Computed values

| compound | space group | theory | result |
|---|---|---|---|
| monoclinic HoMoO₆Sr₂ | P2₁/c | r²SCAN+U | mean atomic spin moment of molybdenum including its induced spin density 1 μ_B |
| hexagonal InLaY | P6₃/mmc | DFT-r2SCAN | B0 47 GPa |
| monoclinic Cl₇Li₂Mn₂ | C2/m | DFT-HSE06 | calculated Eg^dir 0.99 eV |
| SrMnPF | P4/nmm | DFT-r2SCAN | closest Mn–P contact distance 2.45 Å; closest Sr–F contact distance 2.47 Å |